Calculated properties

| formula | symmetry | theory | ε∞ (r2SCAN) | measured |
|---|---|---|---|---|
| Ag2Si2O5 | Ccc2 | r2SCAN | 3.09 | - |
| AlB2N3 | P-62m | r2SCAN | 3.60 | - |
| NaYTiO4 | Pbcm | r2SCAN | 4.03 | - |
| fergusonite lanthanum orthoniobate | C2/c | r2SCAN | 4.41 | - |
| lithium hexafluoroaurate (LiAuF6) | R-3 | r2SCAN | 2.76 | - |
| Th(HPO3)2 | P-3m1 | r2SCAN | 2.83 | - |
| thallium zinc selenide (Tl2ZnSe4) | P1 | r2SCAN | 12.13 | - |
| rubidium aluminate (RbAlO2) | I-42d | r2SCAN | 2.71 | - |
| double perovskite Ca2AlTaO6 | - | r2SCAN | 4.00 | - |
| sodium bismuth chloride (NaBiCl6) | R-3 | r2SCAN | 4.43 | - |
| sodium lithium molybdenum oxide (NaLiMoO4) | Pnma | r2SCAN | 2.76 | - |
| K2CdThO4 | P2/m | r2SCAN | 3.55 | - |
| lanthanum sulfofluoride (LaSF) | P4/nmm | r2SCAN | 5.22 | - |
| potassium lithium copper fluoride (K2LiCuF4) | P4/mmm | r2SCAN | 2.29 | - |
| lithium calcium oxide (Li2Ca2O3) | Immm | r2SCAN | 3.28 | - |
| cesium bismuth fluoride (CsBi2F7) | C2/c | r2SCAN | 2.78 | - |
| lithium aluminum diselenide (LiAlSe2) | Pna2_1 | r2SCAN | 4.55 | - |
| defect chalcopyrite cadmium selenogallate | - | r2SCAN | 6.73 | electronic permittivity = 6.7 (in the basal plane) |
| Cs3MgBrCl4 | I4/mcm | r2SCAN | 2.55 | - |
| 2H-WS2 | P63/mmc | r2SCAN | 9.43 | WS2 (3R, R3m): electronic permittivity = 6.8 (along c, from reflectance at 0.83 um, at liquid-nitrogen temperature) |
| lithium titanium oxide (Li4Ti5O12) | C2/c | r2SCAN | 4.50 | - |
| LaTaO2F4 | I4/m | r2SCAN | 3.24 | - |
| rubidium chloride (RbCl) | Pm-3m | r2SCAN | 2.58 | RbCl (Fm-3m): electronic permittivity = 2.2 (low temperature) |
| lithium silver oxide (Li3AgO2) | Iba2 | r2SCAN | 4.33 | - |